Simulation summary

Co in Fm-3m, (111) surface, unreconstructed by RPBE on rescaled PBEsol geometries (remark: not checked against measurements) → work function Φ 4.8 eV; vs expt.: Co (fcc, Fm-3m): work function = 5 eV
cobalt disilicide (CoSi2) in Fm-3m, No. 225, (111) cleavage with Sc replacing Co atoms at the fracture plane, fluorite-type structure, 2.05 Sc per nm² or 1 per 4 primitive cells of the plane, neutral cell, cut between atomic planes 1.53 Å apart, with Si outermost on both sides, with Sc on the relaxed surface after cleaving by r²SCAN → work function Φ (of the face with Sc) 4.5 eV